First-principles data

crystal, symmetry, case, method, remark, result
LaTiGe (100) surface, "P4/nmm, No. 129", 4.1 Å thick, MACE-MPA-0 (machine-learned potential), -, surface formation energy 1.07 J/m²
Nb3WSi2C6, P3m1, "Mo substituting for Nb (site 1 of 3), 1 in 9", HSE06, "doubtful: the average over energy may be far from the value at the Fermi level itself, and can even change the other way", DOS within ~0.4 eV of EF 0.324 states/eV per atom